Computed values

Task: estimate the r2SCAN shifted to the HSE06 gap with spin–orbit coupling result for Pb3GeSe4 (R3m).
Answer: calculated absorption onset relative to the band gap 0.09 eV, direct absorption onset at α = 10 μm⁻¹ 1.28 eV, α_dir(589 nm) 35 per μm and ideal solar cell efficiency η (thickness L = 0.5 μm, direct absorption) 10.4 %

Q: What does r2SCAN give for NdTiGe (P4/nmm)?
A: The interband imaginary permittivity ε″ at 3 eV is 11 and the interband imaginary permittivity ε″ at 5 eV is 8.9.

Task: estimate the r2SCAN result for Y₂PdPtGa₄ (Amm2).
Answer: bare intraband plasma frequency ħω_p 4.28 eV, minimum Drude plasma frequency over polarization directions 3.84 eV, lowest plasmon energy ħω_pl 14.08 eV, −ε_1/ε_2 at 633 nm 0.10, fraction of incident sunlight absorbed by an opaque specimen 44 % and luminous transmittance T_lum for a 10 nm thin film 27 %

Task: estimate the r2SCAN shifted to the HSE06 gap result for MgTiPt₂Sb₂ (I4̄2d).
Answer: refractive index at 589 nm (E ⊥ c) 4.68 and refractive index at 589 nm for light polarized along c 4.76

Q: What does r2SCAN+rVV10 give for BiAuSe (P3m1)?
A: The real part of the dielectric constant at a wavelength of 633 nm is -22 and the imaginary permittivity ε″ at 633 nm is 39.

Task: estimate the HSE06 result for Pd5Ag2Te (I4mm).
Answer: calculated fundamental gap including spin–orbit effects 0.00 eV

Q: What does r2SCAN+rVV10 give for Pt2SbTe (R3m)?
A: The D(E_F) is 0.41 per eV per atom.

Task: estimate the r2SCAN+rVV10 result for Cs₂SrPbCl₆ (Fm3̄m).
Answer: highest-frequency Cl NQR line 4.10 MHz

Task: estimate the r2SCAN+U result for SrLaMnO₄ (I4mm).
Answer: real part of the dielectric constant at a wavelength of 633 nm 2.9 and imaginary permittivity ε″ at 633 nm 4.0

Q: What does r2SCAN give for Li4SnSe4 (Pnma)?
A: The zz component of the Sn electric-field-gradient tensor in its principal axis system is 4.31 ×10²¹ V/m² and the tin electric field gradient (EFG) asymmetry parameter is 0.07.

Task: estimate the r2SCAN+rVV10 result for Mg₃SnTe₄ (I4̄2m).
Answer: zz component of the Sn electric-field-gradient tensor in its principal axis system -0.179 ×10²¹ V/m², tin electric field gradient (EFG) asymmetry parameter 0.00, zz component of the Te electric-field-gradient tensor in its principal axis system 6.11 ×10²¹ V/m² and tellurium electric field gradient (EFG) asymmetry parameter 0.48

Task: estimate the r2SCAN shifted to the HSE06 gap with spin–orbit coupling result for Ba₃InBi₃ (P6₃/m).
Answer: refractive index at 589 nm (E ⊥ c) 3.55 and refractive index at 589 nm for light polarized along c 2.94